DFT results

Ca2N, (11-20) film, about 9 Å thick by GGA-PBEsol => mean density of states in a window of roughly ±0.2 eV centred on E_F 0.358 states/eV per atom
WMoIn2As2 (100) [C2/m, no. 12], film 9.3 angstroms in thickness by GGA-PBEsol => mean density of states in a window of roughly ±0.2 eV centred on E_F 0.741 states/eV per atom